Computed values

Compound; Space group; Theory; Magnetization M [Bohr magnetons per atom]
Hf3Co6P5; Pmmn; r2SCAN; 0.05
F6FeMgRb; Imma; r2SCAN+U; 0.00